DFT results

| crystal | space group | functional | result |
|---|---|---|---|
| monoclinic SnIn₄Ag₂ | Cm, #8 | r2SCAN | mean Bader basin volume (Ag) 22.5 Å³; mean Bader basin volume (In) 25.5 Å³; mean Bader basin volume (Sn) 28.9 Å³ |
| triclinic VZr₉O₂₀ | P1, #1 | r²SCAN+U | other spins edge below the valence band top 0.86 eV; other spins edge above the conduction band bottom 0.82 eV |
| monoclinic W₅Ta | C2/m, #12 | r2SCAN | shear modulus 143 GPa; Young's modulus 370 GPa; Poisson ratio 0.29; density 18.8 g/cm³; hydrostatic bulk modulus 300 GPa; universal anisotropy index 0.04 |
| C6H3O3NI2 | P-1 | r²SCAN+rVV10 | gap slope with pressure -178 meV/GPa; calculated gap slope with log volume 2.16 eV; calculated least direct gap slope with log volume 2.38 eV; hydrostatic bulk modulus 12.1 GPa |
| C22H32NiO4P2S4 | P-1 | r²SCAN+rVV10 | mean Bader basin volume (Ni) 13.1 Å³; mean Bader basin volume (H) 6.7 Å³; mean Bader basin volume (C) 10.0 Å³; mean Bader basin volume (P) 6.7 Å³; mean Bader basin volume (O) 13.9 Å³; mean Bader basin volume (S) 30.4 Å³ |
| PdGa2Br6Cl2 | C2/m | r²SCAN+rVV10 | nearest neighbours (Ga–Cl) 2.13 Å; nearest neighbours (Ga–Br) 2.29 Å; nearest neighbours (Pd–Br) 2.46 Å |
| orthorhombic Pt₅PdCa₆ | Cmmm, #65 | r2SCAN | unscreened plasma energy of free electrons 3.25 eV; least unscreened plasma energy over polarisations 3.05 eV; lowest plasmon 10.47 eV; plasmonic quality −ε1/ε2 at 633 nm 1.2; sunlight absorbed by an opaque piece 32 %; daylight through a 10 nm film 36 % |
| tetragonal AuZr₂Sc | P4mm, #99 | r2SCAN | mean Bader charge (Sc) 1.31 e; mean Bader charge (Zr) 0.16 e; mean Bader charge (Au) -1.64 e |